Q: What does optB86b-vdW give for Zn2SiGeSe6 (space group R3) (remark: doubtful: it includes the strain energy of another functional's geometry)?
A: The energy of mixing from ZnGeSe3 and ZnSiSe3 in the R-3 structure is 0.556 meV/atom.